DFT results

[PBE] LuScTa₂O₈ (Cm, monoclinic): mean electron mass = 1.02 m_e